Simulation summary

1. trigonal TiSn2S4Se2 in P3m1: r2SCAN+D3(BJ) enthalpy of formation -0.82 eV per atom
2. orthorhombic GeSb2Se2Te2 in Imm2: rev-vdW-DF2 enthalpy of formation -0.07 eV per atom
3. tetragonal Ta3WMo4N4 in P4mm: DFT (PBEsol) enthalpy of formation -0.74 eV per atom
4. CaZnGeSb2 in P-6m2: rev-vdW-DF2 enthalpy of formation -0.26 eV per atom
5. orthorhombic HfSi3C2Ge2 in Cmm2: AM05 (remark: doubtful: it includes the strain energy of another functional's geometry) enthalpy of formation 0.19 eV per atom
6. tetragonal MgO (magnesium monoxide) in P4/mmm: DFT (LDA) enthalpy of formation -2.55 eV per atom [experiment: MgO (rock salt, Fm-3m): formation enthalpy -3.12 eV/atom]
7. trigonal InGa3Se4 in P3m1: rev-vdW-DF2 enthalpy of formation -0.53 eV per atom
8. trigonal Cu2CdSnO4 in P312: MACE-MPA-0 (machine-learned potential) enthalpy of formation -1.15 eV per atom